1. monoclinic PrNb3O9 (P2_1/c, No. 14): r²SCAN Nb–O nearest-neighbor distance 1.79 Å, Pr–O nearest-neighbor distance 2.46 Å
2. monoclinic Na9CeSi4S12 (C2, No. 5): r²SCAN Si–S nearest-neighbor distance 2.11 Å, Na–S nearest-neighbor distance 2.77 Å, Ce–S nearest-neighbor distance 2.89 Å
3. Sc5GeSb2 (Pnma): r²SCAN Sc–Ge nearest-neighbor distance 2.70 Å, Sc–Sb nearest-neighbor distance 2.94 Å
4. monoclinic In2CrZr2S6 (C2/m, No. 12): r²SCAN Cr–S nearest-neighbor distance 2.45 Å, Zr–S nearest-neighbor distance 2.56 Å, In–S nearest-neighbor distance 3.09 Å
5. Rh2Au2Zn3 (R-3m): r²SCAN Rh–Zn nearest-neighbor distance 2.53 Å, Au–Zn nearest-neighbor distance 2.62 Å
6. Sn4AsTe2Se (P2/m): r2SCAN+rVV10 Sn–As nearest-neighbor distance 2.92 Å, Sn–Se nearest-neighbor distance 2.97 Å, Sn–Te nearest-neighbor distance 3.10 Å
7. cubic FeCo (Fd-3m, No. 227): r²SCAN distance between nearest cobalt atoms 2.45 Å, distance between nearest iron atoms 2.45 Å
8. triclinic C22H28Cd3N2O14P2 (P-1, No. 2): r2SCAN+rVV10 N–H nearest-neighbor distance 1.06 Å, H–C nearest-neighbor distance 1.08 Å, C–O nearest-neighbor distance 1.26 Å, distance between nearest carbon atoms 1.39 Å, P–O nearest-neighbor distance 1.52 Å, Cd–O nearest-neighbor distance 2.17 Å
9. Pd7Al (Fm-3m): r²SCAN Pd–Al nearest-neighbor distance 2.75 Å, distance between nearest palladium atoms 2.75 Å
10. rhombohedral YAcBi2O6 (R3, No. 146): r²SCAN Bi–O nearest-neighbor distance 2.19 Å, Y–O nearest-neighbor distance 2.26 Å, Ac–O nearest-neighbor distance 2.44 Å
11. tetragonal La2Pt4ZnSn3 (P-4m2, No. 115): r²SCAN Pt–Sn nearest-neighbor distance 2.60 Å, Pt–Zn nearest-neighbor distance 2.63 Å, La–Zn nearest-neighbor distance 3.47 Å
12. hexagonal Sr2PdCuP2 (P-6m2, No. 187): r²SCAN Cu–P nearest-neighbor distance 2.38 Å, Pd–P nearest-neighbor distance 2.38 Å, Sr–Cu nearest-neighbor distance 3.23 Å
13. monoclinic Ca2Co3Ge5 (C2/c, No. 15): r²SCAN Co–Ge nearest-neighbor distance 2.33 Å, Ca–Ge nearest-neighbor distance 2.93 Å
14. cubic V6NiGa (Pm-3, No. 200): r²SCAN distance between nearest vanadium atoms 2.28 Å, V–Ni nearest-neighbor distance 2.61 Å, V–Ga nearest-neighbor distance 2.64 Å
15. hexagonal Pa(SO4)3 (P6_3/m, No. 176): r²SCAN S–O nearest-neighbor distance 1.43 Å, Pa–O nearest-neighbor distance 2.25 Å
16. orthorhombic TlCaGaO4 (Cmcm, No. 63): r²SCAN Ga–O nearest-neighbor distance 1.84 Å, Tl–O nearest-neighbor distance 2.11 Å, Ca–O nearest-neighbor distance 2.34 Å
17. tetragonal BaRhPF (P4/nmm, No. 129): r²SCAN Rh–P nearest-neighbor distance 2.36 Å, Ba–F nearest-neighbor distance 2.61 Å
18. hexagonal Hf2NiAl3 (P6_3/mmc, No. 194): r²SCAN Ni–Al nearest-neighbor distance 2.54 Å, Hf–Al nearest-neighbor distance 2.97 Å
19. rhombohedral Sr3SbO6 (R-3, No. 148): r²SCAN Sb–O nearest-neighbor distance 2.00 Å, Sr–O nearest-neighbor distance 2.45 Å
20. Bi2CuSbSe5 (Cmc21): r2SCAN+rVV10 Cu–Se nearest-neighbor distance 2.41 Å, Sb–Se nearest-neighbor distance 2.65 Å, Bi–Se nearest-neighbor distance 2.77 Å
21. monoclinic Ba3Au4Zn2 (C2/m, No. 12): r²SCAN Au–Zn nearest-neighbor distance 2.61 Å, Ba–Au nearest-neighbor distance 3.41 Å
22. monoclinic CoNi3Pd (P2_1/m, No. 11): r²SCAN distance between nearest nickel atoms 2.38 Å, Co–Ni nearest-neighbor distance 2.40 Å, distance between nearest palladium atoms 2.55 Å
23. tetragonal LaAg6Al2 (P4/mmm, No. 123): r²SCAN distance between nearest aluminum atoms 2.58 Å, Ag–Al nearest-neighbor distance 2.61 Å, distance between nearest silver atoms 2.85 Å, La–Al nearest-neighbor distance 3.44 Å
24. rhombohedral Na2LiPuI6 (R3, No. 146): r2SCAN+rVV10 Li–I nearest-neighbor distance 2.96 Å, Pu–I nearest-neighbor distance 3.09 Å, Na–I nearest-neighbor distance 3.10 Å
25. tetragonal ThPd6Hg (P4/mmm, No. 123): r²SCAN Pd–Hg nearest-neighbor distance 2.87 Å, distance between nearest palladium atoms 2.87 Å, Th–Pd nearest-neighbor distance 2.92 Å
26. orthorhombic Y3Cu2In9 (Immm, No. 71): r²SCAN Cu–In nearest-neighbor distance 2.78 Å, distance between nearest indium atoms 2.85 Å, Y–Cu nearest-neighbor distance 3.22 Å, Y–In nearest-neighbor distance 3.24 Å
27. Y4CuSeS2 (P2/m): r²SCAN Y–S nearest-neighbor distance 2.76 Å, Y–Cu nearest-neighbor distance 2.80 Å, Y–Se nearest-neighbor distance 2.87 Å
28. monoclinic SrBiO2F (P2_1/m, No. 11): r²SCAN Bi–O nearest-neighbor distance 2.05 Å, Sr–F nearest-neighbor distance 2.44 Å
29. C14 Laves phase NbFe2 (P6_3/mmc, No. 194): r²SCAN distance between nearest iron atoms 2.41 Å, Nb–Fe nearest-neighbor distance 2.81 Å
30. Pr4V5Si4O22 (P-1): r2SCAN+U Si–O nearest-neighbor distance 1.59 Å, V–O nearest-neighbor distance 1.95 Å, Pr–O nearest-neighbor distance 2.42 Å
31. monoclinic BiTi4S8 (C2, No. 5): r²SCAN Ti–S nearest-neighbor distance 2.40 Å, Bi–S nearest-neighbor distance 2.68 Å
32. trigonal PaPdSi (P3m1, No. 156): r²SCAN Pd–Si nearest-neighbor distance 2.44 Å, Pa–Pd nearest-neighbor distance 3.02 Å